DFT results

## Ni(PF₃)₃ + NH₃ → NiH(NH₂)(PF₃)₃ (gas phase, oxidative addition)
PBE0-D3(BJ)//ωB97X-D3(BJ) results
remark: the same calculation in ωB97M-V missed its lab check on transition metals' reaction enthalpies; a species has a lower, rearranged form; a species is a high-lying triplet, not what would really form
reaction enthalpy at 298 K: 176.1 kJ/mol

## initially bare β-Si3N4(10-10), after adsorbing 1.5 Cl per nm², 1.32 nm² cell
rev-vdW-DF2//r2SCAN+rVV10 results
remark: a rebuilt layer, which a real surface needn't reach
shift of the vacuum level from the unmodified surface (against the potential deep in the slab): -0.23 eV